Formula	Symmetry	Case	Method	Remark	Result
ordered ZnSe₀.₅Te₀.₅	R3m	R3m ordering, 38% unlike pairs	HSE	-	energy relative to the R3m order with 25% unlike pairs 0.822 meV/atom
Ag3 Au5 Ti4	I4mm	I4mm ordering, 60% unlike pairs	TPSS	doubtful: it includes the strain energy of another functional's geometry	energy relative to the Imm2 order 1.356 meV/atom